Simulation summary

Co-Pt-Ni compound Co₂Pt₂Ni₇ (space group C2/m) | GGA-PBEsol | mean density of states in a window of roughly ±0.4 eV centred on E_F 1.357 states/eV per atom | spin polarization around the Fermi energy -52.23 % | highest spin magnetic moment among all atomic sites 1.741 μ_B
lanthanum chromium selenide (LaCr₄Se₈) (space group R3̄m), no spin | WC | mean density of states in a window of roughly ±0.4 eV centred on E_F 1.581 states/eV per atom
Sb₃Te₄ (space group P6₃/m), on the lattice of Sb3Se4 | SG4 | mean density of states in a window of roughly ±0.4 eV centred on E_F 0.489 states/eV per atom
iron cobalt nickel germanide (Fe₂CoNiGe₈) (space group Immm), -1.6% biaxial strain in the (010) plane | HSE12s | mean density of states in a window of roughly ±0.4 eV centred on E_F 0.199 states/eV per atom | spin polarization around the Fermi energy -10.65 % | highest spin magnetic moment among all atomic sites 1.999 μ_B
Ta₂TiSiC₄ (space group P3m1), P3m1 order with 10% unlike pairs | r²SCAN (remark: doubtful: the average over energy may be far from the value at the Fermi level itself, and can even change the other way) | mean density of states in a window of roughly ±0.4 eV centred on E_F 0.296 states/eV per atom
Pd-In-Sn compound Pd₄In₃Sn₃ (space group P1̄) | GGA-PBEsol | mean density of states in a window of roughly ±0.4 eV centred on E_F 0.370 states/eV per atom | total energy with respect to the P2/c-ordered phase 0.766 meV/atom
La-Cd-Sn compound La₅Cd₂Sn (space group I4/mcm), on the lattice of La5Zn2Sn | r²SCAN | mean density of states in a window of roughly ±0.4 eV centred on E_F 1.139 states/eV per atom
Co-Pt compound CoPt₇ (space group Fm3̄m), spins alternating (111) planes | r²SCAN | mean density of states in a window of roughly ±0.4 eV centred on E_F 1.026 states/eV per atom | highest spin magnetic moment among all atomic sites 2.380 μ_B
tungsten telluride (W₅Te₈) (space group C2/m), +0.75% uniaxial strain along [001] | optB88-vdW | mean density of states in a window of roughly ±0.4 eV centred on E_F 0.592 states/eV per atom
Ce-Li-In compound CeLi₂In (space group P4/mmm), P4/mmm order with 67% unlike pairs | AM05+SOC | mean density of states in a window of roughly ±0.4 eV centred on E_F 2.082 states/eV per atom | highest spin magnetic moment among all atomic sites 0.873 μ_B | largest magnitude of the atomic orbital moment μ_L 0.724 μ_B
Fe-Pt-Pd compound Fe₂Pt₂Pd₅ (space group C2/m), no spin | OFR2 | mean density of states in a window of roughly ±0.4 eV centred on E_F 1.815 states/eV per atom
V4O9 (space group Pnma), +0.5% uniaxial strain along [010] | HSE (remark: doubtful: the cell isn't fully relaxed) | mean density of states in a window of roughly ±0.4 eV centred on E_F 0.055 states/eV per atom | spin polarization around the Fermi energy 100 % | highest spin magnetic moment among all atomic sites 1.093 μ_B | energy difference ΔE with respect to the unstrained lattice 0.276 meV/atom | uniaxial stress σ (positive in tension) 1.476 GPa
Y-Lu-Sc-Pd compound YLu₂Sc₃Pd₆ (space group Immm), +1% uniaxial strain along [001] | HISS | mean density of states in a window of roughly ±0.4 eV centred on E_F 0.476 states/eV per atom
Cu₂GeSe₃ (copper germanium selenide) (space group Fdd2), at 6 GPa | BEEF-vdW | mean density of states in a window of roughly ±0.4 eV centred on E_F 0.111 states/eV per atom
Ni-Au-Sn compound Ni₃AuSn₂ (space group P6/mmm), P6/mmm order with 33% unlike pairs | GGA-PBEsol (remark: doubtful) | mean density of states in a window of roughly ±0.4 eV centred on E_F 0.567 states/eV per atom | energy measured from that of the P6/mmm ordering with an unlike-pair fraction of 67% -34.02 meV/atom
Nb2CrFe3 (space group P63/mmc), +2.4% uniaxial strain along [0001] | rMGGAC (remark: doubtful) | mean density of states in a window of roughly ±0.4 eV centred on E_F 0.879 states/eV per atom | spin polarization around the Fermi energy 1.60 % | highest spin magnetic moment among all atomic sites 2.427 μ_B